When a surface Hf atom (bonded to 6 O, and to C of the adsorbate; 0.8 Å below the adsorbate-free surface's top heavy atom) beside intact adsorbed AlMe3 on clean monoclinic HfO₂(-111) surface (surface concentration Γ = 0.76 nm⁻²) is calculated with r²SCAN ΔSCF on r²SCAN+rVV10 geometries (remark: its lab check passed, but had no case like this; less sure for a transition metal in a compound), the E_B(Hf 4f7/2) − E_B(substrate Hf 4f7/2) is 0.03 eV, the Hf 4f7/2 XPS shift due to initial-state effects, measured from the substrate's own peak is 0.01 eV and the Hf 4f7/2 final-state shift vs. the substrate line is 0.02 eV.